* InGaAlAs3 in Cm: HSE formation energy -0.48 eV per atom